Computed values

Formula & Case & Method & Remark & Result \\
\hline
the reaction (EtCp)* + O* → cyclo[C(CHCH3)CHCHCHCH]* + OH* on Co(0001) & - & r²SCAN+rVV10//rev-vdW-DF2 & not checked against measurements & reaction energy (each species adsorbed separately) 0.02 eV \\
hydroxylated m-ZrO$_{2}$($\bar{1}$11) with 4.5 bridging OH/nm² & reaction O-H* + Ru(EtCp)2 → O-Ru(EtCp)* + EtCpH (Ru(EtCp)2 = bis(ethylcyclopentadienyl)ruthenium) at a full inhibitor layer of butanal (bound by butanal + H* → C4H9O*; 3.0 per nm²), less one molecule per cell,, 1.33 nm² supercell & r²SCAN+rVV10 & not checked against measurements & reaction energy (from the separated reactants to the adsorbed products) 1.26 eV \\
bare (001) face of tetragonal-phase SrTiO$_{3}$, terminated by a TiO$_{2}$ plane & etch step F2(g) → F (on 1 O and 1 Ti) + F (on 1 Ti) (F2 breaking its F-F bond), 1.21 nm² surface cell & ωB97M-V//r²SCAN+rVV10 & not checked against measurements & reaction energy (from the separated reactants to the product) -3.35 eV \\
the reaction Ni(tmeda)Cl2* + SiCl3* → Ni(tmeda)Cl* + SiCl4* on Ni/Si-terminated NiSi(111) & tmeda: tetramethylethylenediamine & optB88-vdW//rev-vdW-DF2 & this method puts whole depositions too far uphill & reaction energy (each species adsorbed separately) -0.42 eV \\
reaction Pt(MeCp)(CH3)2* → Pt(MeCp)(CH3)* + CH3* on Si-terminated PtSi(011) (axes b < a < c) & - & r²SCAN+rVV10//rev-vdW-DF2 & this method puts whole depositions too far uphill & reaction energy (each species adsorbed separately) -1.28 eV \\
the reaction Mo(PhMe)2* → Mo(PhMe)* + PhMe* on Mo(110) & - & optB88-vdW//rev-vdW-DF2 & this method puts whole depositions too far uphill & reaction energy (each species adsorbed separately) -3.19 eV \\
Pt(111) with 8.4 F/nm² on the terrace & etch step *PtF4 + *F → PtF5(g) (the Pt is an adatom, and takes F from the terrace), 1.07 nm² surface cell & RPBE//r²SCAN+rVV10 & not checked against measurements; its electronic state is in doubt & reaction energy (to the adsorbed products, before desorption) -0.08 eV; reaction energy (to the adsorbed product in its lowest form found) -0.19 eV \\
the reaction CHNC(CH3)NC* + O* → CNC(CH3)NC* + OH* on Ru(0001) & - & optB88-vdW//rev-vdW-DF2 & not checked against measurements & reaction energy (each species adsorbed separately) 0.48 eV \\
Mo(OH)Cl$_{4}$* dissociation to MoOCl$_{4}$* + H* over the hexagonal MoSi$_{2}$(10$\bar{1}$1) surface with Si termination & - & optB88-vdW//rev-vdW-DF2 & this method puts whole depositions too far uphill; the surface itself rearranges & reaction energy (each species adsorbed separately) -0.48 eV \\
amorphous HfO$_{2}$ with 6.7×10¹⁴ OH/cm² & reaction O-H* + HfI4 → O-HfI3* + HI at a full inhibitor layer of acetylacetone (enol) (bound by Hacac + OH* → C5H7O2* + H2O; 3.3 per nm²), less one molecule per cell,, 1.19 nm² supercell & optB88-vdW//r²SCAN+rVV10 & not checked against measurements; one patch of a glass that a learned potential made; the separated products may be too high & reaction energy (from the separated reactants to the separated products) -1.20 eV \\
fragmentation of adsorbed Nb(CH$_{2}$)(CH$_{3}$) into Nb(CH$_{3}$) and CH$_{2}$ adspecies on Si-terminated NbSi$_{2}$(10$\bar{1}$2) & - & r²SCAN+rVV10//rev-vdW-DF2 & this method puts whole depositions too far uphill & reaction energy (each species adsorbed separately) -0.05 eV \\
bare Cu(111) & reaction C6H4N3* + H2O → benzotriazole + OH* at a full inhibitor layer of benzotriazole (bound by benzotriazole → C6H4N3* + ½ H2; 4.7 per nm²), 1.48 nm² cell & r²SCAN+rVV10 & this method missed its lab check on layers' densities and losses; other bonds change too & reaction energy (from the separated reactants to the separated products) 0.84 eV; desorption energy of the gaseous product 1.33 eV \\
CuCl$_{2}$ (001) & ligand transfer Cl* + Zn(C2H5)2 → C2H5* + ZnCl(C2H5), which hands C2H5 to a top Cu atom (originally bonded to 4 Cl), 1.67 nm² surface cell & RPBE//r²SCAN+rVV10 & not checked against measurements; a lower magnetic state may exist; its electronic state is in doubt; the product has a lower form & reaction energy (from the separated reactants to the separated products) -0.22 eV; desorption energy of the gaseous product -0.13 eV \\
clean TiN(100) & reaction [C5H8O2]H* + RuO4 → [C5H8O2]ORuO2(OH)* at a full inhibitor layer of pivalic acid (bound by tBuCOOH → C5H9O2* + ½ H2; 3.9 per nm²), 1.78 nm² supercell & rev-vdW-DF2//r²SCAN+rVV10 & not checked against measurements; the reference layer relaxed to a lower form & reaction energy (from the separated reactants to the adsorbed products) -0.78 eV \\
the reaction RuCl4* + SiI3* → RuCl3* + SiClI3* on Ru/Si-terminated CsCl-type RuSi(110) & - & RPBE//rev-vdW-DF2 & this method puts whole depositions too far uphill & reaction energy (each species adsorbed separately) 0.67 eV \\
fragmentation of adsorbed CH$_{2}$OH into CH$_{2}$ and OH adspecies on Si-terminated NiSi$_{2}$(111) & - & r²SCAN+rVV10//rev-vdW-DF2 & not checked against measurements & reaction energy (each species adsorbed separately) -0.98 eV \\
reaction AlH(Me-amd)* → AlH* + Me-amd* on Al-terminated RuAl(100) & Me-amd: N,N'-dimethylacetamidinate & optB88-vdW//rev-vdW-DF2 & this method puts whole depositions too far uphill & reaction energy (each species adsorbed separately) -0.09 eV \\
surface step Ir(CH$_{2}$CHCH$_{2}$)$_{3}$* + O* → Ir(CH$_{2}$CHCH$_{2}$)$_{2}$(CH$_{2}$CHCH)* + OH* on the (211) face of iridium & - & r²SCAN+rVV10//rev-vdW-DF2 & this method puts whole depositions too far uphill & reaction energy (each species adsorbed separately) -0.50 eV \\
methylated amorphous SiO2 (a model of SiOCH), with 2.8 Si-CH3 and 1.4 OH per nm² & reaction O-H* + Ru(cymene)(chd) → O-Ru(cymene)(chd·H)* (Ru(cymene)(chd) = (1,3-cyclohexadiene)(p-cymene)ruthenium) at a full inhibitor layer of (dimethylamino)trimethylsilane (bound by SiMe3(NMe2) + H* → SiC3H9* + C2H7N; 0.7 per nm²), 1.45 nm² cell & ωB97M-V//r²SCAN+rVV10 & not checked against measurements; one patch of a glass that a learned potential made; the slab may have a lower form & reaction energy (from the separated reactants to the adsorbed products) -0.61 eV \\
amorphous Ta$_{2}$O$_{5}$ with 4.7×10¹⁴ OH/cm² & reaction Ru(C6H6)(chd) → Ru(C6H6)* + chd (Ru(C6H6)(chd) = (benzene)(1,3-cyclohexadiene)ruthenium), 1.27 nm² supercell & r²SCAN+rVV10 & not checked against measurements; one patch of a glass that a learned potential made; the slab has a lower form & reaction energy (from the separated reactants to the adsorbed products) 0.65 eV; reaction energy (from the separated reactants to the separated products) 1.25 eV; desorption energy of the gaseous product 0.60 eV \\
Si$_{52}$N$_{56}$H$_{16}$ model of Si-rich a-SiN:H with 13% hydrogen content & reaction Si-N + HF → Si-F + H-N of one molecule with one Si-N bond, at one 1.78 Å bond selected for its low-energy transition state, attacked Si coordinated to 3 N and 1 Si, leaving N to 3 Si at 103° and 113° to that bond & r²SCAN+rVV10 & this method missed its lab check on reaction energies; the glass is a bond-switching model; the attacked bond doesn't fully break & reaction energy (from the free gas and the empty glass, negative if favourable) -1.49 eV \\
AlN(0001) with every outermost Al atom capped, 75% by NH$_{2}$ and 25% by NH$_{3}$ & reaction Mo(PhEt)2 → Mo(PhEt)* + PhEt (Mo(PhEt)2 = bis(ethylbenzene)molybdenum), 1.00 nm² supercell & HSE06-D3(BJ)//r²SCAN+rVV10 & not checked against measurements; a structure isn't fully relaxed; its electronic state is in doubt; the polar slab has an unscreened field & reaction energy (from the separated reactants to the separated products) 1.00 eV \\
clean W(110) & reaction [C2H5O]* + Mo(NtBu)2(NMe2)2 → NMe2* + [C2H5O]Mo(NtBu)2(NMe2) (Mo(NtBu)2(NMe2)2 = bis(tert-butylimido)bis(dimethylamido)molybdenum) at a full inhibitor layer of ethanol (bound by EtOH → C2H5O* + ½ H2; 6.7 per nm²), 1.48 nm² supercell & rev-vdW-DF2//r²SCAN+rVV10 & not checked against measurements; the separated products may be too high & reaction energy (from the separated reactants to the separated products) 0.98 eV \\
H abstraction from adsorbed SiH$_{2}$OC(CH$_{3}$)(CHC(CH$_{3}$)(O)), giving SiHOC(CH$_{3}$)(CHC(CH$_{3}$)(O))* + H*, on Ni(111) & - & rev-vdW-DF2 & not checked against measurements & reaction energy (each species adsorbed separately) -0.41 eV \\
cleavage of hydrogen from surface-bound CH$_{3}$CHCH$_{2}$N(CH$_{3}$)CH$_{3}$, with CH$_{3}$N(CH$_{3}$)CH$_{2}$CHCH$_{2}$ and H both staying adsorbed, on θ-CuAl$_{2}$(001) terminated by aluminum & - & r²SCAN+rVV10//rev-vdW-DF2 & not checked against measurements & reaction energy (each species adsorbed separately) 0.53 eV \\
*SiClF → *SiCl + *F on TaSi$_{2}$(10$\bar{1}$2) (Si-terminated) & - & r²SCAN+rVV10//rev-vdW-DF2 & not checked against measurements & reaction energy (each species adsorbed separately) -0.28 eV \\
amorphous phase of Al$_{2}$O$_{3}$ & reaction Al-O + HBr → Al-Br + H-O of one molecule with one Al-O bond, single typical site: bond length 1.79 Å, Al under attack with 4 O neighbors, departing O with 3 Al neighbors and angles to the bond of 125° and 134° & r²SCAN on r²SCAN+rVV10 geometries & the same calculation in r2SCAN+rVV10 missed its lab check on reaction energies; a learned potential made the glass; other bonds change too; the search is unsure in glasses with a metal; the molecule falls apart with no barrier & reaction energy (from the free gas and the empty glass, negative if favourable) 3.60 eV \\
the reaction Ta(NH2)F* → Ta(NH2)* + F* on N-terminated ε-TaN(10-11) & - & r²SCAN+rVV10//rev-vdW-DF2 & this method puts whole depositions too far uphill & reaction energy (each species adsorbed separately) 0.41 eV \\
a-Si$_{2}$N$_{2}$O with mixed termination (1.7 NH$_{2}$ + 3.4 OH + 3.4 NH per nm²) & reaction N-H* + Si2H6 → N-SiH3* + SiH4, 1.18 nm² supercell & r²SCAN+rVV10 & not checked against measurements; its edge-sharing tetrahedra may be unusually reactive; one patch of a glass that a learned potential made; the slab has a lower form & reaction energy (from the separated reactants to the adsorbed products) -0.72 eV; reaction energy (from the separated reactants to the separated products) -0.48 eV; desorption energy of the gaseous product 0.24 eV \\
β-Si$_{3}$N$_{4}$(0001) surface with 6.0 Cl atoms and 6.0 NH groups per nm² & reaction Cl* + SiMe3(NMe2) → NMe2* + SiMe3Cl (SiMe3(NMe2) = (dimethylamino)trimethylsilane), 1.50 nm² supercell & r²SCAN+rVV10 & not checked against measurements & reaction energy (from the separated reactants to the adsorbed products) -0.55 eV; reaction energy (from the separated reactants to the separated products) -0.23 eV; desorption energy of the gaseous product 0.31 eV \\
surface-fluorinated bixbyite In$_{2}$O$_{3}$(111) (F coverage: 3.4 atoms/nm²) & ligand transfer F* + Hhfac → hfac* + HF, which hands hfac to a top In atom (originally bonded to 3 O and 3 F), 1.78 nm² surface cell & r²SCAN+rVV10 & not checked against measurements; the ligand ends on another atom & reaction energy (from the separated reactants to the separated products) -0.42 eV \\
decomposition of adsorbed cyclo[CH$_{2}$CH$_{2}$CH$_{2}$CH$_{2}$CH$_{2}$CH] to adsorbed cyclo[CH$_{2}$CH$_{2}$CH$_{2}$CH$_{2}$CHCH] and adsorbed H on Si-terminated tetragonal WSi$_{2}$(112) & - & optB88-vdW//rev-vdW-DF2 & not checked against measurements & reaction energy (each species adsorbed separately) 0.26 eV \\